DFT results

Formula  Space group  System  Method  Remark  Result  measured
ordered Mg0.5Zn0.5S0.75Se0.25  Amm2, #38  -2% biaxial strain parallel to (100)  optB88-vdW  -  hole mass (harmonic mean over directions) 0.537 m_e; energy relative to the unstrained cell 6.213 meV/atom; mean in-plane stress, positive in tension -2.097 GPa  -
PbGe3Se4  Pm  +1.5% biaxial strain in the (001) plane  LDA  -  hole mass (harmonic mean over directions) 0.505 m_e; energy relative to the unstrained cell 3.032 meV/atom; mean in-plane stress, positive in tension 1.358 GPa  -
cubic barium chloride  Fm-3m, #225  uniaxial strain ∥ [001]: +1.5%  GLLB-SC  -  hole mass (harmonic mean over directions) 1.320 m_e  -
ordered CdS0.2Te0.8  R3m, #160  -  PBEsol  doubtful: the gap is so narrow that the bands may be inverted  hole mass (harmonic mean over directions) 0.118 m_e  -
HfZrO4  C2/m  -0.5% biaxial strain in the (010) plane  PBE  -  hole mass (harmonic mean over directions) 0.713 m_e; energy relative to the unstrained cell 0.731 meV/atom; mean in-plane stress, positive in tension -2.037 GPa  -
KInTe2  I4/mcm  -  PBE  -  hole mass (harmonic mean over directions) 0.652 m_e  -
AlTaO4  P21  -  LDA  doubtful  hole mass (harmonic mean over directions) 2.268 m_e  -
SrHF  F-43m  -  LDA  -  hole mass (harmonic mean over directions) 6.305 m_e  -
3C-silicon carbide  F-43m, #216  uniaxial strain ∥ [001]: -0.5%  LDA  -  hole mass (harmonic mean over directions) 0.492 m_e  unstrained SiC (3C, F-43m): hole mass = 0.45 m_e
ordered ZnS0.75Se0.25  P3m1, #156  uniaxial strain ∥ [11-20]: -1%  PBEsol  -  hole mass (harmonic mean over directions) 0.364 m_e; energy relative to the unstrained cell 0.625 meV/atom; uniaxial stress, positive in tension -0.907 GPa  -
AlN  Fm-3m  -  PW91  -  hole mass (harmonic mean over directions) 0.578 m_e  -
thallium iodide  Fm-3m, #225  -  PBEsol  -  hole mass (harmonic mean over directions) 0.305 m_e  -
MgO  Fm-3m  -  rev-vdW-DF2  -  hole mass (harmonic mean over directions) 0.867 m_e  -
ordered Ba0.5Sr0.5Zr0.5Ti0.5O3  Pmm2, #25  uniaxial strain ∥ [001]: -0.75%  PBE  doubtful  hole mass (harmonic mean over directions) 1.287 m_e  -
ordered In0.75Ga0.25Se  P3m1, #156  -  PBEsol+D3  doubtful: the gap is so narrow that the bands may be inverted  hole mass (harmonic mean over directions) 0.096 m_e  -
WMoO6  P4mm  -  rSCAN  doubtful  hole mass (harmonic mean over directions) 1.621 m_e  -
KCrP2O7  C2  -  PBEsol  doubtful  hole mass (harmonic mean over directions) 6.223 m_e  -
W4S7Se  Pm  -  PBE+D3(BJ)  -  hole mass (harmonic mean over directions) 0.658 m_e  -
TiSnPb2S6  Amm2, #38  -  r2SCAN  doubtful  hole mass (harmonic mean over directions) 1.469 m_e  -
ordered Mg0.25Cd0.25Zn0.5Te  Pm, #6  (001)-plane biaxial strain: -2.25%, cell clamped out of plane  PBE  -  hole mass (harmonic mean over directions) 0.238 m_e; energy relative to the unstrained cell 10.05 meV/atom; mean in-plane stress, positive in tension -2.211 GPa  -
Li2ZrWO6  P4/m  -  PBE+U  doubtful  hole mass (harmonic mean over directions) 1.871 m_e  -
monoclinic HfO2  P21/c  -  PBEsol  doubtful  hole mass (harmonic mean over directions) 2.571 m_e  -
ordered Ge1.5Si1.5N4  P-6, #174  -  mBJ  doubtful  hole mass (harmonic mean over directions) 5.715 m_e  -
Ba2TiSnO6  P4/mmm  +1.5% uniaxial strain along [110]  PBE  doubtful  hole mass (harmonic mean over directions) 1.159 m_e  -